Simulation summary

PBEsol run on MgCd2WN4 (I-42m) finished: average electron effective mass = 0.53 m_e
rVV10 run on n-butane (C4H10), pressure: 4 GPa finished: average electron effective mass = 1.87 m_e
PBEsol run on MgV2O5 (Cmcm), +1.2% [001] uniaxial strain (remark: doubtful) finished: average electron effective mass = 2.24 m_e
LDA run on CaLiP (P63/mmc) finished: average electron effective mass = 0.49 m_e
r²SCAN+D3(BJ) run on C7H6N2 (P21) finished: average electron effective mass = 2.80 m_e
TASK run on TlMgBiI6 (P312) finished: average electron effective mass = 0.71 m_e
PBEsol run on Sr6AsP2At3 (C2/m), +1% [100] uniaxial strain (remark: doubtful) finished: average electron effective mass = 0.42 m_e
GFN1-xTB (tight binding) run on 36H-carborundum, +2.25% shear deformation between [0001] and [11-20] (remark: doubtful) finished: average electron effective mass = 0.75 m_e [experiment: unstrained SiC (6H, P63mc): electron mass 0.69 m_e]
HSE06 run on ThSeF2 (Pmmn) finished: average electron effective mass = 1.37 m_e
SCC-DFTB+LJ (tight binding) run on C28H30O2S2 (P-1), pressure: 4 GPa (remark: doubtful) finished: average electron effective mass = 8.20 m_e
rev-vdW-DF2 run on SnPt2S4Se2 (P3m1) (remark: doubtful: the gap is so narrow that the bands may be inverted) finished: average electron effective mass = 0.50 m_e
MS2 run on Ge4RuP4 (P1), -2.25% uniaxial strain along [100], other dimensions held finished: average electron effective mass = 0.26 m_e
rev-vdW-DF2 run on PbSrPBr (R3m), +0.5% [1-100] uniaxial strain finished: average electron effective mass = 0.27 m_e
r²SCAN+D3(BJ) run on C13H10N4Te5 (C2) (remark: doubtful) finished: average electron effective mass = 3.86 m_e
r²SCAN+rVV10 run on CIn4Cl6O (R3m) finished: average electron effective mass = 1.16 m_e
r²SCAN+D3(BJ) run on Si2HCl5 (P21/c), pressure: 1 GPa (remark: doubtful) finished: average electron effective mass = 2.17 m_e
PBEsol run on CuFeBr2I2 (C2) finished: average electron effective mass = 3.26 m_e
PBEsol run on Pb3Mg2Se5 (R-3m), using the Pb3Cd2Se5 cell parameters finished: average electron effective mass = 0.25 m_e
PBEsol run on K4NiPdSe4 (C2/m) finished: average electron effective mass = 0.55 m_e
PBEsol run on KCdGeO3F (P-6m2), using the KSrGeO3F cell parameters finished: average electron effective mass = 0.26 m_e
PBEsol run on Na2SrMnP2O8 (P-3m1), using the Na2BaMnP2O8 cell parameters finished: average electron effective mass = 1.10 m_e
r2SCAN run on SrHfGe2O6 (F-43m) (remark: doubtful) finished: average electron effective mass = 0.39 m_e
r2SCAN run on MgPb3S4 (C2/m), (001) plane strained biaxially by +1% finished: average electron effective mass = 0.27 m_e
LAK run on Pb4ZnSe4Te (Cm), using the Pb4SnSe4Te cell parameters finished: average electron effective mass = 0.44 m_e
r²SCAN+D3(BJ) run on vanadium(V) oxide arsenate (VAsO5) (P4/nmm), using the VPO5 cell parameters (remark: doubtful: two programs disagree under rev-vdW-DF2) finished: average electron effective mass = 2.96 m_e
HSE06 run on MnB2GeO6 (R-3), spins ferromagnetic finished: average electron effective mass = 0.63 m_e
PBEsol+SOC run on YSb2O4Cl (P4/mmm) finished: average electron effective mass = 0.26 m_e
r2SCAN run on Lu3Cu3SeS5 (P31m), +4.5% shear deformation between [1-100] and [11-20] (remark: doubtful) finished: average electron effective mass = 0.68 m_e
r2SCAN run on InF3 (R-3c), -3% biaxial strain in the (0001) plane finished: average electron effective mass = 0.49 m_e
r²SCAN+rVV10 run on R-diniobium pentoxide, (100) plane strained biaxially by +1.5%, remaining dimensions unchanged finished: average electron effective mass = 0.73 m_e [experiment: unstrained Nb2O5 (phase not stated): electron mass 3 m_e (density-of-states)]
r2SCAN run on V2MoO8 (Cmm2), +0.75% [100] uniaxial strain finished: average electron effective mass = 0.97 m_e
mTASK run on Al7PAs2Sb4 (R3m), pressure: 6 GPa finished: average electron effective mass = 0.32 m_e